Simulation summary

* La4Pd2O (I4/mmm): r²SCAN formation energy from the elements -1.3 eV/atom
* LuBiO3 (R3c): r²SCAN avg. Bader charge (Lu) 2.19 e, avg. Bader charge (Bi) 1.87 e, avg. Bader charge (O) -1.35 e
* V2Fe3Ni4 (C2/m): r²SCAN second-order elastic constant C11 298 GPa, second-order elastic constant C12 141 GPa, second-order elastic constant C13 109 GPa, second-order elastic constant C22 224 GPa, second-order elastic constant C23 168 GPa, second-order elastic constant C33 282 GPa
* GaHf4Se8 (R-3m): r2SCAN+rVV10 real relative permittivity (n² − k²) at 633 nm 14, Im(ε) at 633 nm 3.4
* KCuZrS3 (Cmcm): r²SCAN B/G ratio 1.58, longitudinal sound velocity vL 4.66 km/s, speed of sound (transverse waves) 2.73 km/s, mean sound speed 3.02 km/s, Debye temp. 323 K, minimum lattice thermal conductivity 0.72 W m-1 K-1
* ZrTiSi2 (P2_1/m): r²SCAN color coordinate L* 75, CIELAB a* 2, CIELAB b* 3, C* 3
* Zr2Ti3Ir (R-3m): r²SCAN avg. Bader charge (Zr) 0.77 e, avg. Bader charge (Ti) 0.48 e, avg. Bader charge (Ir) -2.97 e
* C10H7Cu3I2N2S (C2/m): r2SCAN + SOC valence-band spin splitting Δv 0.00 meV, α (VB spin splitting) 0.00 eV Å, energy separation of the spin-split conduction bands 0.00 meV, spin-splitting coefficient α for conduction electrons 0.00 eV Å
* Ca5Mg (Cmmm): r²SCAN EFG Vzz (Mg) 0.04 ×10²¹ V/m², magnesium electric field gradient (EFG) asymmetry parameter 0.14, magnitude of the Mg quadrupole coupling constant 0.210 MHz, highest pure quadrupole resonance frequency of magnesium 0.063 MHz
* IrGa (C2/m): r²SCAN avg. Bader charge (Ir) -0.78 e, avg. Bader charge (Ga) 0.78 e
* PdAu2Zn3 (P4/mmm): r²SCAN hyperbolic window width 0.00 eV, average interband contribution to Im(ε) in the 800–2500 nm range 25
* Fr2AgScCl6 (Fm-3m): r2SCAN+rVV10 shifted to the HSE06 gap refractive index in the long-wavelength limit 1.82, optical permittivity ε_opt 3.30, refractive index at 589 nm 1.85, reciprocal dispersive power 35, direct absorption edge (α = 1 μm⁻¹) 4.95 eV, computed E_onset − Eg 0.04 eV
* EuMgH4 (Cmc21): r²SCAN bulk modulus B0 43 GPa
* ZnMnGa4Se8 (C2): r2SCAN+rVV10 energy above the ground-state hull 1 meV per atom, energy of cohesion 3.54 eV/atom, theoretical density 5.06 g cm⁻³
* MoCrGaC (P-6m2): r²SCAN ρ × λ (worst axis) 50.1 ×10⁻¹⁶ Ω m², degree of spin polarization of the current -21 %
* Cs3Y3HfS8 (R-3m): r2SCAN+rVV10 EFG Vzz (Cs) -16.8 ×10²¹ V/m², cesium electric field gradient (EFG) asymmetry parameter 0.37, magnitude of the Cs quadrupole coupling constant 1.39 MHz, highest pure quadrupole resonance frequency of cesium 0.294 MHz, EFG Vzz (Y) 3.25 ×10²¹ V/m², yttrium electric field gradient (EFG) asymmetry parameter 0.31